Calculated properties

When Hf2Fe6B (Fm-3m) is calculated with PBEsol, the volume is 11.7 Å³ per atom.